Calculated properties

formula  space group  case  theory  lattice parameter along the a axis [Å]  length of lattice vector c [Å]  mass density [g/cm^3]  avg. NN distance r_NN [Å]  distance from zinc to the closest atom in its first coordination shell [Å]  longest center-to-vertex distance in the Zn coordination polyhedron [Å]
ordered Cd₀.₄Zn₀.₆S₀.₆Se₀.₄  R3m  +0.8% biaxial strain in the (0001) plane  LDA  3.981  48.53  5.048  2.404  2.288  2.431